r²SCAN+rVV10 run on CdCaNa2Sb2 (#26) finished: calculated density = 4.45 g/cm3, ΔE vs. competing phases = -43 meV atom⁻¹, cohesive energy = 2.64 eV atom⁻¹